[PBE+SOC] niobium germanium carbide (Nb2GeC) in No. 156: electronic density of states at the Fermi level N(EF) = 0.752 states/eV per atom, average vF = 2.686 10⁵ m/s